Calculated properties

Crystal & Space group & System & Theory & Result \\
\hline
Ta5Mo4 & I4/mmm & (100) surface, 9.6 Å film & EAM (force field) & surface energy 2.39 J/m² \\
Y₂Ti₂O₅S₂ & I4/mmm & - & HSE06 & mean atomic volume 14.7 Å³ per atom \\